Simulation summary

Within r²SCAN, RuO2 on CdTe(110) is found to have an interfacial energy of 0.08 J m-2.
Within r2SCAN with HSE06 band edges, BeTe(001) covered by Au (remark: this method failed a lab check: a barrier's change between two contacts on one III–V crystal; this method failed a lab check: a barrier's change between two nitrides or other such compounds on Si or Ge) is found to have a Schottky barrier to the conduction band of 1.86 eV and a Schottky barrier to the valence band of 0.55 eV.
Within r2SCAN+rVV10, F-43m GaP(100) on I4/mmm Sr2ZnN2(001) is found to have an ideal work of separation (W_sep) of 1.56 J m-2, a smallest cross-interface atomic separation of 1.91 angstrom and an interface dipole potential step ΔV of 3.05 eV.
Pnma PtSi(101) on P212121 Ag2SiO3(010) was studied in r2SCAN+rVV10 (remark: this method failed a lab check: work of separation), where its ideal work of separation (W_sep) equals 2.00 J m-2.
Within r2SCAN+rVV10, trigonal Ni2In3(01-11) on cubic TmNiSb(110) (remark: this method failed a lab check: work of separation) is found to have an ideal work of separation (W_sep) of 1.86 J m-2.
Within r²SCAN, largely disordered Pb3Be on amorphous ZrO2 with 7 O/nm² between them (remark: a learned potential made the glass) is found to have a vacuum work function of the electrode cleaved from the insulator of 4.601 eV.
Within r2SCAN+rVV10, I-42m Cu2ZnSiTe4(001) on P-4m2 AlGaAs2(100) [zincblende (110)] is found to have an ideal work of separation (W_sep) of 0.51 J m-2, a smallest cross-interface atomic separation of 2.32 angstrom and an interface dipole potential step ΔV of 0.01 eV.
Within r²SCAN, LaTe on AlGaSb2(001) is found to have an interfacial energy of -0.05 J m-2.
Within r2SCAN+rVV10, P3221 SiO2(10-10) on P42/nmc ZrO2(100) is found to have an ideal work of separation (W_sep) of 2.43 J m-2, a smallest cross-interface atomic separation of 1.61 angstrom and an interface dipole potential step ΔV of 2.10 eV.
the interface between largely disordered NiZr and a-Al2O3, with 4.5 O/nm² at the interface was studied in r²SCAN (remark: a learned potential made the glass; this method failed its lab check), where its eWF equals 3.936 eV.
Within r2SCAN+rVV10, hexagonal ZrTe(10-11) on tetragonal LaOF(101) is found to have a smallest cross-interface atomic separation of 2.03 angstrom and an interface dipole potential step ΔV of 0.98 eV.
tetragonal MnO2(110) on cubic CdSe(110) was studied in r2SCAN+rVV10, where its ideal work of separation (W_sep) equals 1.14 J m-2, its smallest cross-interface atomic separation equals 2.20 angstrom and its interface dipole potential step ΔV equals 1.30 eV.
tetragonal AlGaAs2(100) [zincblende (110)] on orthorhombic Ca3SiO(100) was studied in r2SCAN+rVV10, where its ideal work of separation (W_sep) equals 1.14 J m-2, its smallest cross-interface atomic separation equals 2.29 angstrom and its interface dipole potential step ΔV equals 2.52 eV.
hexagonal CrSb(10-10) on orthorhombic Na2S5(110) was studied in r2SCAN+rVV10, where its smallest cross-interface atomic separation equals 2.28 angstrom and its interface dipole potential step ΔV equals 1.29 eV.
Within HSE06+SOC, a Ga0.875Al0.125N/Ga0.9375In0.0625N heterostructure, pseudomorphic on GaN(0001) (remark: this method failed a lab check: barrier for holes) is found to have a valence band offset (first layer relative to the second layer) of -0.188 eV.
a Hg0.25Zn0.75S0.6875Se0.1875Te0.125/Ge heterostructure, pseudomorphic on Ge(110) was studied in HSE06+SOC (remark: this method failed a lab check: barrier for electrons), where its conduction band offset (second layer relative to the first layer) equals 0.240 eV.